| Formula | Space group | Case | Method | Remark | Result |
|---|---|---|---|---|---|
| vapor-phase oxidative addition (OA) step NiCl2 + CH4 → NiH(CH3)Cl2 | - | - | CCSD(T)//ωB97X-D3(BJ) (ωB97X-V for some structures) | the same calculation in ωB97M-V missed its lab check on transition metals' reaction enthalpies; a large T1 diagnostic; a species has a lower, rearranged form | ΔH_rxn at 298 K 110.2 kJ/mol |
| glassy In2O3 | - | O atom (bonded to 4 In at 2.06 to 2.35 Å), defect-free, quenched sample 6 | HSE06 on r²SCAN geometries | such values missed their lab check; a learned potential made the glass | ¹⁷O quadrupolar coupling constant C_Q 2.35 MHz |
| cyclo[CCHCHCHCH]* → cyclo[CCCHCHCH]* + H* on Hf/N-terminated HfN(100) | - | - | rev-vdW-DF2 | not checked against measurements | ΔE_rxn (species adsorbed separately) 0.72 eV |
| hexagonal lanthana | P-3m1 | vacancy-Zr pair (V_O–Zr_La), charge +2, spin 1/2, on the O site with 4 La at a mean 2.39 Å, about C3v symmetry, nucleus: Zr with 6 O at 2.14 to 2.18 Å, part of the defect, 4.04 Å from the atom with the most spin | r²SCAN on HSE06 geometries | not checked against measurements | ⁹¹Zr nuclear quadrupole coupling constant (NQCC) -36.2 MHz |
| 2H-molybdenum disulphide | P6_3/mmc | H-Ta pair (H_i–Ta_Mo), 2H polytype, at the measured lattice, charge 0, atom: Ta with 1 H at 1.92 Å and 6 S at 2.42 to 2.47 Å, part of the defect | PBEsol ΔSCF on r²SCAN geometries | such values missed their lab check, which had only other elements; the frozen core may make Ta's shifts 10 to 20% too large | Ta 4f binding energy minus that of tantalum substituting for molybdenum in charge state -1 0.67 eV |
| RuCl4* → RuCl3* + Cl* on Al-terminated RuAl(100) with 5.6 Cl nm⁻² preadsorbed | - | 1.07 nm² cell | optB88-vdW//rev-vdW-DF2 | the same calculation in rev-vdW-DF2 missed its lab check on clean surfaces' barriers; the barrier may be too high, as the path starts above the reactants' lowest state; the layer rearranges into a higher form than its reference, and a lower one may exist; the search may have missed a lower arrangement of the layer | activation barrier relative to the adsorbed reactant 0.84 eV; E_a,app (from the gas-phase reactant) -4.12 eV; ΔE_a,app (covered − clean), with gas-phase reference states 2.35 eV |
| pre-reaction complex for the gas-phase abstraction reaction BBr3 + GeH3 → BBr2 + GeH3Br | - | doublet | PBE0-D3(BJ)//ωB97X-D3(BJ) | not checked against measurements | H(298 K) − ΣH(free reactants, 298 K) -47.9 kJ/mol |
| non-crystalline In–Ga–Zn oxide with [In]:[Ga]:[Zn] = 2:3:1 | - | O atom (bonded to 1 In and 2 Ga at 1.86 to 2.12 Å), defect-free, quenched sample 8 | DFT (r2SCAN) | such values missed their lab check; a learned potential made the glass | ¹⁷O quadrupolar coupling constant C_Q 5.81 MHz; asymmetry parameter η of the electric field gradient tensor 0.30 |
| gaseous Hf(NMe2)3(O2CH) | - | name: tris(dimethylamido)(formato)hafnium | r²SCAN-D4//ωB97X-D3(BJ) | not checked against measurements; the ion is at best metastable | EA_adiab 0.00 eV; vertical detachment energy of the anion 1.55 eV |
| wurtzite CdSe (P63mc) with an In-for-Cd substitution level of 2.78%, 4.9×10²⁰ per cm³ | - | periodic array of neutral dopants, at the undoped r2SCAN+rVV10 lattice, no spin-orbit coupling | DFT (r2SCAN) | not checked against measurements | Fermi-surface band velocity as a fraction of the undoped band's, corrected for folding by the dopant superlattice 0.94; Bloch character of the unfolded band at the Fermi energy 79 %; In character of the band at the Fermi surface 14 %; contribution of the replaced host atom to the band at the Fermi surface before doping 1.3 % |
| α-cristobalite SiO2(101) with 4.9 single silanols per nm² | - | reaction Al-O-H* + SiCl4 → Al-O-SiCl3* + HCl (next cycle's ligand exchange; following O-H* + AlMe3 → O-AlMe2* + CH4 and then O-AlMe2* + H2O → O-AlMe(OH)* + CH4 and then O-AlMe(OH)* + H2O → O-Al(OH)2* + CH4; the grafted Al is bonded to one O and one OH of the surface), 1.63 nm² cell | transition-state theory on HSE06-D3(BJ)//r²SCAN+rVV10 | r2SCAN+rVV10 missed its lab check on barriers; a barrierless path may exist; the starting surface has a lower form | log10 of the barrier-crossing rate in s⁻¹ per vacant site from the gas phase at 100 °C and 1 Torr 2.7; log10 of the barrier-crossing rate in s⁻¹ per vacant site from the gas phase at 200 °C and 1 Torr 2.3; log10 of the barrier-crossing rate in s⁻¹ per vacant site from the gas phase at 300 °C and 1 Torr 2.1; log10 of the barrier-crossing rate in s⁻¹ per vacant site from the gas phase at 400 °C and 1 Torr 2.0; base-10 logarithm of the forward reaction rate constant (s⁻¹) from the adsorbed complex at 100 °C 6.5; base-10 logarithm of the forward reaction rate constant (s⁻¹) from the adsorbed complex at 200 °C 7.5 |
| reaction Ta((CH3)3CN)(N(CH3)2)2(NH)* + H* → Ta((CH3)3CN)(N(CH3)2)(NH)* + HN(CH3)2* on N-terminated ε-TaN(10-11) | - | - | r²SCAN+rVV10//rev-vdW-DF2 | the same calculation in rev-vdW-DF2 missed its lab check | activation energy relative to the separately adsorbed reactants 2.14 eV |
| Rh(acac)(CO)2 adsorbed on Rh(211) precovered with 1.7 acac per nm² | - | 1.78 nm² cell, acac: acetylacetonate | rev-vdW-DF2 | this method missed its lab check on clean surfaces | adsorption energy, with more negative values meaning stronger binding -3.15 eV |
| amorphous ZrO2 on amorphous Al2O3 | - | O atom (bonded to 1 Al at 1.82 Å and 2 Zr at 2.09 to 2.11 Å; 2.4 Å from the defect's centre; at the interface) at an O vacancy (charge +1; spin moment 1 μB; 1.8 Å into the amorphous ZrO2 from the interface) in a stack | hybrid DFT (HSE06) | one small model of the interface | IAO partial charge on O in the ground state -0.83 e |
| otherwise H-terminated Si(001)-2×1 | - | band of the antisymmetric Ge-H stretch of GeH3 bonded to Ge (2 modes per cell) at the reacting site after the step Ge2H6(g) → Ge2H5* + H* (at the two atoms of one dimer (bare Si and bare Si)), 2.4 nm² cell | r²SCAN+rVV10 | the product may have lower forms | avg. bond length (stretching bonds) 1.528 Å; Cartesian spring constant between the bonded atoms along the internuclear axis 15.8 eV/Å² |
| Ru2Al3 | I4/mmm | Ti replacing Al, the lowest of the inequivalent sites | DFT (r2SCAN) | not checked against measurements | defect formation energy of dissolved Ti, chemical potentials fixed by bulk Ti and bulk Al -0.49 eV |
| a Ga vacancy near the interface of SiO2 on GaN(1-100) | - | 3.4 Å into the GaN from interface 2, at a site bonded to 4 N, Fermi level at the VBM of GaN, against α-Ga | DFT (r2SCAN) | one site in one model; a broken-symmetry spin state; not checked against measurements | defect formation energy E_f for q = +1 7.37 eV |
| GaF3(01-12) at its fivefold site | - | reaction Ga* + 3 F* + CF3COOH(g) → Ga vacancy + GaF2(CF3COO)(g) + HF(g) at a top Ga atom (originally bonded to 5 F), 2.01 nm² cell | RPBE//r²SCAN+rVV10 | r2SCAN+rVV10 missed its lab check on which materials etch | energy of the overall reaction per atom removed 2.13 eV |
| reduced-density amorphous InGaZnO4 (ρ = 5.53 g cm⁻³) | - | In atom (bonded to 5 O; 3.78 Å from the defect) at interstitial H (charge +1; as a hydroxyl; nearest metals Zn at 2.4 Å, Ga at 2.7 Å, Zn at 2.8 Å, Ga at 2.8 Å and Zn at 2.9 Å) | LAK on r²SCAN geometries | such values missed their lab check, which had only other elements; a learned potential made the glass | C_Q (e²qQ/h) of ¹¹⁵In -182 MHz |
| tetragonal STO | - | Mn replacing Ti, charge -1, spin 2, about C1 symmetry, nucleus: Ti with 6 O at 1.83 to 2.04 Å, 3.91 Å from the atom with the most spin | r²SCAN on HSE06 geometries | not checked against measurements; some of the distortion may be the host's own | ⁴⁷Ti quadrupolar coupling constant -26.7 MHz |
| elementary step CH3C* → CH3* + C* on the Si-terminated HfSi(210) slab (lattice axes b < c < a) | - | - | RPBE//rev-vdW-DF2 | not checked against measurements; the surface itself rearranges | ΔE_rxn (species adsorbed separately) 1.19 eV |
| YAG (yttrium aluminum garnet) | - | Be replacing Y | r²SCAN with HSE06 band edges + a polaron self-interaction correction | the host's gap may be too narrow; the carriers probably lie mostly on the host's atoms; this method missed its lab check | (-/0) thermodynamic transition level above the valence band edge 2.00 eV; (-/0) thermodynamic transition level below the conduction band edge 4.25 eV |
| glassy Ga2O3 | - | Ga atom (bonded to 6 O; 3.83 Å from the defect) at an O vacancy (charge 0; the missing O was bonded to 3 Ga; nearest metals Ga at 1.4 Å, Ga at 1.5 Å, Ga at 2.8 Å, Ga at 3.2 Å and Ga at 3.3 Å) | HSE06 on r²SCAN geometries | such values missed their lab check; a learned potential made the glass | ⁷¹Ga quadrupole coupling constant (C_Q) -22.2 MHz |
| 2×2 In adatom structure of clean InN(0001) | - | neutral Sb atom on N's site, 1.30 nm² cell | RPBE//r²SCAN+rVV10 | r2SCAN+rVV10 missed its lab check; includes a rearrangement of the surface; its electronic state is in doubt | energy change on moving the atom from the sixth layer to the second layer -2.10 eV; E_seg(6→4), negative = favourable -0.57 eV |